Calculated properties

r2SCAN meta-GGA run on (101)-oriented BaCaLaZnO4F surface (No. 69) finished: ionization energy = 4.78 eV